DFT results

Within DFT-r2SCAN, LaAu3Sb2 (P-1) is found to have a calculated band gap in the presence of spin-orbit coupling of 0.00 eV.